Simulation summary

LiTaO3 (space group Pnma), (010) surface
functional: r2SCAN
E_vac − E_VBM: 5.5 eV

PdV2O6 (space group P-1, No. 2), (0 1 0)-oriented surface
functional: r2SCAN+U+rVV10
E_vac − E_VBM: 7.4 eV

SrNiO2 (space group P212121), (001) surface, no spin
functional: r2SCAN
E_vac − E_VBM: 2.3 eV

Ba7Nb2O12 (space group R32, No. 155), (10-10)-oriented surface
functional: r2SCAN
E_vac − E_VBM: 4.0 eV

CuAl2VN4 (space group I-42m, No. 121), (1 1 0)-oriented surface
functional: r2SCAN
E_vac − E_VBM: 6.0 eV

Lu2O2S (space group P-3m1, No. 164), (01-11)-oriented surface
functional: r2SCAN
E_vac − E_VBM: 5.5 eV

CaBi2O4 (space group C2/c), (10-1) surface
functional: r2SCAN
E_vac − E_VBM: 5.2 eV

Mn2SnO6 (space group Pbcn, No. 60), (3 1 0)-oriented surface
functional: r2SCAN
E_vac − E_VBM: 7.1 eV

Ca8As2S5 (space group C2/m, No. 12), (3 1 -4)-oriented surface
functional: r2SCAN
E_vac − E_VBM: 3.4 eV

rocksalt BaO (space group Fm-3m, No. 225), (1 0 0)-oriented surface
functional: r2SCAN
E_vac − E_VBM: 3.2 eV
expt.: BaO (Fm-3m): ionisation energy 5 eV (photoemission threshold)

NaLaTi2O6 (space group C2/m, No. 12), (0 2 1)-oriented surface
functional: r2SCAN
E_vac − E_VBM: 6.3 eV

Sr2Mg3Se5 (space group P2/m, No. 10), (0 0 1)-oriented surface
functional: r2SCAN+rVV10
E_vac − E_VBM: 6.5 eV

cristobalite-type PON (space group I212121, No. 24), (1 0 0)-oriented surface
functional: r2SCAN
E_vac − E_VBM: 8.7 eV

SnO(SO4) (space group P4122, No. 91), (1 0 0)-oriented surface
functional: r2SCAN
E_vac − E_VBM: 8.4 eV

LiSrCaMg2AlN4 (space group P21/m, No. 11), (1 0 1)-oriented surface
functional: r2SCAN
E_vac − E_VBM: 2.7 eV

Ge2MoO6 (space group Pbcn), (110) surface
functional: r2SCAN+U
E_vac − E_VBM: 6.5 eV